| Crystal | Symmetry | Case | Theory | Heat of formation [eV per atom] |
|---|---|---|---|---|
| rubidium lithium molybdate | No. 9 | - | DFT (r2SCAN) | -2.31 |
| CuCd<sub>2</sub>GaTe<sub>4</sub> | No. 82 | - | hybrid DFT (HSE06) | -0.50 |
| LaTi<sub>2</sub>Ir<sub>3</sub> | No. 191 | - | DFT (r2SCAN) | -0.87 |
| Zr4AlC3 | P63/mmc | - | DFT (LDA) | -0.83 |
| Ba4InSbO8 | Cmmm | - | DFT-PBEsol | -2.39 |
| Ca3MoO6 | P21/c | - | r2SCAN+rVV10 | -2.99 |
| NdCuS<sub>2</sub> | No. 14 | - | hybrid DFT (HSE06) | -1.60 |
| Mg<sub>2</sub>Al<sub>7</sub> | No. 162 | - | DFT (r2SCAN) | 0.03 |
| ThHg3 | P63/mmc | - | DFT (r2SCAN) | -0.31 |
| TaVW | No. 107 | - | DFT (r2SCAN) | -0.04 |
| zircon-type scandium vanadate | No. 141 | - | r2SCAN+rVV10 | -3.20 |
| LaNiN3 | C2/m | - | DFT (r2SCAN) | -0.58 |
| NaLaP2S6 | P-31c | - | DFT (r2SCAN) | -1.05 |
| TbB | No. 63 | - | r2SCAN+rVV10 | -0.48 |
| RbCuPdSe<sub>5</sub> | No. 11 | - | DFT (r2SCAN) | -0.51 |
| BaIr<sub>2</sub>Si<sub>2</sub> | No. 14 | - | DFT (r2SCAN) | -0.96 |
| Ba24NiZr5O36 | P-3 | - | DFT (r2SCAN) | -2.97 |
| La<sub>17</sub>Bi<sub>6</sub>GaO<sub>36</sub> | No. 1 | - | r2SCANh | -2.98 |
| TlBrF | No. 6 | - | HSE06+D3 | -1.26 |
| GeNbTe<sub>6</sub> | No. 11 | no spin | r2SCAN+rVV10 | -0.13 |
| Ba2MgAs2 | Ibam | - | DFT (r2SCAN) | -1.27 |
| K2Hf2O5 | Pnna | - | DFT (r2SCAN) | -3.12 |
| CuCdGaS<sub>3</sub> | No. 8 | - | DFT (r2SCAN) | -0.72 |
| TbIrIn | No. 189 | - | r2SCAN+rVV10 | -0.82 |